{"compound": "reaction Ru(EtCp)(dmpd)(g) + 19 O2(g) → Ru(s) + 14 CO2(g) + 10 H2O(g)", "system": "dmpd: 2,4-dimethylpentadienyl", "method": "CCSD(T) with measured sublimation enthalpies", "reaction enthalpy at 298 K [eV]": -84.07}
{"compound": "reaction Ir(MeCp)(chd)(g) + 9/2 CH3CH(CH3)OH(g) → Ir(s) + 9/2 CH3C(CH3)O(g) + 6 C2H4(g)", "system": "chd: 1,3-cyclohexadiene", "method": "ωB97M(2) with measured sublimation enthalpies", "remark": "the same calculation in ωB97M-V missed its lab check", "reaction enthalpy at 298 K [eV]": 4.59}
{"compound": "the reaction Rh(EtCp)(CO)2(g) + 2 N2O(g) → Rh(s) + cyclo[C(CHCH3)CHCHCHCH](g) + 2 CO2(g) + 1/2 H2(g) + 2 N2(g)", "method": "ωB97M(2) with measured sublimation enthalpies", "remark": "the same calculation in ωB97M-V missed its lab check", "reaction enthalpy at 298 K [eV]": -5.38}
{"compound": "the reaction MoOCl3(g) + 3/2 H2(g) → Mo(s) + 1/2 O2(g) + 3 HCl(g)", "method": "ωB97M-V with measured sublimation enthalpies", "remark": "this method missed its lab check", "reaction enthalpy at 298 K [eV]": 1.56}
{"compound": "reaction Co(iPr-dad)2(g) + Al(C2H5)3(g) → CoAl(s) + 9 C2H4(g) + 4 HCN(g) + 7/2 H2(g)", "system": "iPr-dad: 1,4-diisopropyl-1,4-diazabutadiene", "method": "ωB97M(2) with measured sublimation enthalpies and rev-vdW-DF2's formation energy of the solid", "remark": "the same calculation in ωB97M-V missed its lab check", "reaction enthalpy at 298 K [eV]": 10.51}
{"compound": "reaction Ir(EtCp)(cod)(g) + AlI3(g) + 9/2 H2(g) → IrAl(s) + 15/2 C2H4(g) + 3/2 I2(g)", "system": "cod: 1,5-cyclooctadiene", "method": "ωB97M-V with measured sublimation enthalpies and rev-vdW-DF2's formation energy of the solid", "remark": "this method missed its lab check", "reaction enthalpy at 298 K [eV]": 3.66}